rhombohedral SrRuCuZn (R3m) by GGA-PBEsol → wavenumber of the lowest-lying optical phonon at the Brillouin zone centre (negative if imaginary) 61.51 cm-1
cubic MoZn₁₂ (Im3̄) by GGA-PBEsol → wavenumber of the lowest-lying optical phonon at the Brillouin zone centre (negative if imaginary) 39.71 cm-1
SrNi2Pb2 (I4/mmm) by GGA-PBEsol → wavenumber of the lowest-lying optical phonon at the Brillouin zone centre (negative if imaginary) -48.89 cm-1
Mg2Y3 (P4/mmm) by MEAM (force field) → wavenumber of the lowest-lying optical phonon at the Brillouin zone centre (negative if imaginary) 45.73 cm-1
tetragonal Nb₈Os (I4/mmm) by PET-OMat-S (machine-learned potential) → wavenumber of the lowest-lying optical phonon at the Brillouin zone centre (negative if imaginary) 102.5 cm-1
tetragonal Zr₄FeIr₃ (I4/mmm) by GGA-PBEsol → wavenumber of the lowest-lying optical phonon at the Brillouin zone centre (negative if imaginary) 65.54 cm-1
tetragonal Pb₄BeS₄Te (I4/m) by MACE-MPA-0 (machine-learned potential) → wavenumber of the lowest-lying optical phonon at the Brillouin zone centre (negative if imaginary) -250.7 cm-1
tetragonal Sn₂Zr₂O (P4/mmm) by SevenNet-0 (machine-learned potential) → wavenumber of the lowest-lying optical phonon at the Brillouin zone centre (negative if imaginary) -67.31 cm-1
hexagonal Ni₅Si (P6̄2m) by PET-OMat-S (machine-learned potential) → wavenumber of the lowest-lying optical phonon at the Brillouin zone centre (negative if imaginary) 130.8 cm-1
tetragonal ordered Hf₀.₇₅Zr₀.₂₅O₂ (I4̄2m), -2% biaxial strain in the (001) plane by r²SCAN → wavenumber of the lowest-lying optical phonon at the Brillouin zone centre (negative if imaginary) 64.88 cm-1, mean clamped-ion dielectric constant 4.807, n∞ (orientational average) 2.192, double refraction (ne − no) -0.074
trigonal Lu₃C₂ (P3̄m1) by GGA-PBEsol → wavenumber of the lowest-lying optical phonon at the Brillouin zone centre (negative if imaginary) 52.18 cm-1
Pb3In2O6 (I4/mmm) by SevenNet-0 (machine-learned potential) → wavenumber of the lowest-lying optical phonon at the Brillouin zone centre (negative if imaginary) -145.7 cm-1
tetragonal MnNi₆Cu (P4/mmm) by GGA-PBEsol → wavenumber of the lowest-lying optical phonon at the Brillouin zone centre (negative if imaginary) 154.7 cm-1
Na2TaNbO6 (R3) by MACE-MPA-0 (machine-learned potential) → wavenumber of the lowest-lying optical phonon at the Brillouin zone centre (negative if imaginary) 89.28 cm-1
triclinic TaVS₅ (P1̄) by PET-OMAD-S (machine-learned potential) → wavenumber of the lowest-lying optical phonon at the Brillouin zone centre (negative if imaginary) 64.79 cm-1
monoclinic Sc₆InBAl₄N₁₂ (Cm) by PET-OMAD-S+D3(BJ) (machine-learned potential) → wavenumber of the lowest-lying optical phonon at the Brillouin zone centre (negative if imaginary) -457.4 cm-1